First-principles data

Ag4GaAl7 [P-3m1] | r2SCAN meta-GGA | average atomic basin volume of silver from Bader analysis: 20.2 Å3 | average atomic basin volume of gallium from Bader analysis: 19.7 Å3 | average atomic basin volume of aluminum from Bader analysis: 13.8 Å3
ZrTiNb4 [P2/m] | r2SCAN meta-GGA | real dielectric function ε$_{1}$(633 nm): -9.9 | Im(ε) at 633 nm: 20
CdZnS2 [I-42d] | r2SCAN meta-GGA | mean net atomic charge of Cd from Bader analysis: 0.93 e | mean net atomic charge of Zn from Bader analysis: 0.97 e | mean net atomic charge of S from Bader analysis: -0.95 e
BaPdTlPb [Cmc21] | r2SCAN meta-GGA | electronic density of states at the Fermi level N(E$_{F}$): 0.46 per eV per atom
Zr10GaSb6 [P-31m] | r2SCAN meta-GGA | resistivity–mean free path product along the worst axis: 49.6 ×10⁻¹⁶ Ω m²
intermetallic Ba$_{2}$PtIn [#8] | r2SCAN+rVV10 | electric field gradient V$_{zz}$ at In: 14.8 ×10²¹ V/m² | EFG asymmetry (In): 0.94 | In quadrupolar coupling magnitude: 276 MHz | frequency of the uppermost In NQR line: 42.6 MHz
commensurate CDW 1T-TaSe$_{2}$ [#2] | r2SCAN+rVV10 | average atomic basin volume of tantalum from Bader analysis: 13.6 Å3 | average atomic basin volume of selenium from Bader analysis: 26.7 Å3
Cs$_{2}$HgI$_{2}$F$_{2}$ [#139] | r2SCAN+rVV10 | electron occupation of the 2p subshell per fluorine atom: 5.8 | mean energy of the filled fluorine 2p states measured from the valence band edge: -1.81 eV
rubidium lithium nickel fluoride (Rb$_{2}$LiNiF$_{6}$) [#139] | HSE06 hybrid DFT | computed energy gap: 3.06 eV
Heusler Co$_{2}$NbAl [#225] | r2SCAN meta-GGA | electron occupation of the 3d subshell per cobalt atom: 7.8 | E$_{F}$-referenced center of mass of the occupied Co 3d partial DOS: -2.20 eV | electron occupation of the 4d subshell per niobium atom: 4.4 | E$_{F}$-referenced center of mass of the occupied Nb 4d partial DOS: -3.01 eV | electron occupation of the 3p subshell per aluminum atom: 2.5 | E$_{F}$-referenced center of mass of the occupied Al 3p partial DOS: -3.41 eV
cubic NdAlO$_{3}$ | r2SCAN meta-GGA | d$_{NN}$(Al–O): 1.87 Å | d$_{NN}$(Nd–O): 2.65 Å
intermetallic HfTiTaNb [#99] | r2SCAN meta-GGA | magnetic moment per atom: 0.00 μB per atom
Y$_{4}$PtAsS$_{2}$ [#10] | r2SCAN meta-GGA | electric field gradient V$_{zz}$ at As: -1.88 ×10²¹ V/m² | EFG asymmetry (As): 0.59 | As quadrupolar coupling magnitude: 14.2 MHz | frequency of the uppermost As NQR line: 7.48 MHz
C11H11BrO2S [Cc] | r2SCAN+rVV10 | volume: 10.4 Å³ per atom
cadmium chromium oxide (Cd$_{2}$Cr$_{3}$O$_{8}$) [#2] | r2SCAN+U | formation energy relative to the convex hull: 57 meV/atom | density: 5.65 g/cm3
calcium titanium iridium germanide (Ca$_{2}$TiIr$_{3}$Ge$_{4}$) [#115] | r2SCAN meta-GGA | colour parameter L*: 79 | color coordinate a*: 5 | b* (CIELAB color): 4 | metric chroma C*$_{ab}$: 7
barium strontium tin oxide (Ba$_{4}$SrSn$_{3}$O$_{12}$) [#229] | r2SCAN meta-GGA | reflectance at 450 nm: 8 % | reflectance at 550 nm: 6 % | reflectance at 633 nm: 5 % | reflectance at 650 nm: 5 %
MgGaTe3 [P21/m] | r2SCAN+rVV10 | colour parameter L*: 64 | color coordinate a*: 5 | b* (CIELAB color): 10 | metric chroma C*$_{ab}$: 12
intermetallic Sc$_{2}$Au$_{4}$Zn$_{5}$ [#69] | r2SCAN meta-GGA (remark: metallic, and in good metals electrons carry most of the heat) | B/G: 2.75 | v$_{l}$: 4.01 km/s | transverse sound velocity: 1.99 km/s | average sound velocity: 2.23 km/s | Debye temperature: 254 K | glass limit of κ$_{lat}$: 0.65 W/(m·K)
intermetallic Pd$_{3}$Ag$_{3}$Au$_{2}$ [#71] | r2SCAN meta-GGA | average atomic basin volume of palladium from Bader analysis: 16.3 Å3 | average atomic basin volume of silver from Bader analysis: 15.5 Å3 | average atomic basin volume of gold from Bader analysis: 17.8 Å3
cobalt chromium germanide (Co$_{2}$CrGe) [#225] | r2SCAN meta-GGA | colour parameter L*: 76 | color coordinate a*: -1 | b* (CIELAB color): -4 | metric chroma C*$_{ab}$: 4
PuSeS [P21/c] | r2SCAN meta-GGA | computed energy gap: 0.00 eV
La$_{3}$Rh$_{2}$(CN)$_{2}$N [#139] | r2SCAN meta-GGA | reflectance at 450 nm: 36 % | reflectance at 550 nm: 33 % | reflectance at 633 nm: 30 % | reflectance at 650 nm: 29 %
C$_{14}$H$_{9}$O$_{10}$S$_{2}$Yb [#2] | r2SCAN+rVV10 shifted to the HSE06 gap | refractive index at 589 nm for light polarized at 29° to a: 1.56 | principal refractive index at 589 nm (4° from b): 1.87 | n(589 nm) at 31° from c: 1.89
Ca2Zn15In2 [R-3m] | r2SCAN meta-GGA | unscreened free-carrier plasma energy ħω_p: 4.64 eV | minimum principal-axis bare plasma energy ħω_p,min: 4.49 eV | lowest plasmon frequency: 11.83 eV | −Re(ε)/Im(ε) at a wavelength of 633 nm: 0.41 | absorptance averaged over the solar spectrum in the opaque limit: 27 % | VLT (10 nm film): 11 %
YInTeO$_{6}$ [#149] | r2SCAN meta-GGA | basal-plane hole effective mass: 8.7 m_e | effective hole mass along the crystallographic c axis: 4.9 m_e
γ-Sr$_{3}$WO$_{6}$ | r2SCAN meta-GGA | average atomic basin volume of strontium from Bader analysis: 16.4 Å3 | average atomic basin volume of tungsten from Bader analysis: 8.6 Å3 | average atomic basin volume of oxygen from Bader analysis: 14.3 Å3
cesium zinc chloride (Cs$_{6}$ZnCl$_{8}$) [#148] | r2SCAN with spin–orbit coupling | valence-band spin splitting: 0.00 meV | k-linear spin-splitting coefficient of the valence band: 0.00 eV Å | spin-orbit-induced spin splitting in the conduction band: 0.00 meV | SOC-induced spin-splitting parameter α (conduction band): 0.00 eV Å
lanthanum manganese vanadium oxide (La$_{2}$MnVO$_{6}$) [#14] | r2SCAN+U | magnetic moment per atom: 0.60 μB per atom
Mg5Ga6 [Cmmm] | r2SCAN meta-GGA | absorption cross section per unit volume of a small sphere in water from 400 to 700 nm: 11 μm²/μm³ | absorption cross section per unit volume of a small sphere in water from 700 to 1350 nm: 4.7 μm²/μm³
PtRhO2 [R-3m] | r2SCAN meta-GGA | colour parameter L*: 70 | color coordinate a*: 0.00 | b* (CIELAB color): 4 | metric chroma C*$_{ab}$: 4
Y6SnP2Te3 [C2/m] | r2SCAN+rVV10 | reflectance at 450 nm: 31 % | reflectance at 550 nm: 30 % | reflectance at 633 nm: 33 % | reflectance at 650 nm: 33 %